DFT results

With r2SCAN+U, we obtain for Ca8YCr7F40 (P-1) a density of 3.14 g/cm³ and an energy above competing phases of 28 meV/atom.

Calculations on FeRu (Pm-3m) with r²SCAN yield a density of 9.99 g/cm³, an energy above competing phases of 48 meV/atom, a cohesive energy of 5.43 eV/atom and a states at Fermi level of 0.72 per eV per atom.

Calculations on a (0 1 0)-oriented Hf4Zr3N8 surface (C2/m) with r²SCAN yield a surface energy of 1.54 J/m2.

With r2SCAN, of the electrons alone, at long wavelengths, we obtain for HZO (HfZrO4) (P-1) a birefringence of 0.090 and a refractive index of 2.168.

With r²SCAN, we obtain for MnFe4Al3 (P4/mmm) a shear modulus of 71 GPa and a Young's modulus of 179 GPa.

Calculations on YNi2Ge3 (I4/mmm) (compare: mixture) with GGA-PBEsol yield a volume in PBEsol of 16.07 Å³ per atom and a formation energy in PBEsol of -0.646 eV per atom.

With r²SCAN, we obtain for ilmenite sodium antimonate (R-3) a density of 4.94 g/cm³, an energy above competing phases of -86 meV/atom and a cohesive energy of 4.22 eV/atom. In the lab, NaSbO3 (R-3) shows a density of 4.82 g/cm³ (brizziite, specific gravity).

With HSE06, as a correction to r2SCAN+rVV10, we obtain for the (100) surface of Sr2FeSbO6 (C2/m) (remark: from the mean of two faces 2.2 eV apart; about 1.6 eV more on a face of like energy) an ionisation energy by HSE06 of 5.49 eV and an electron affinity by HSE06 of 2.02 eV.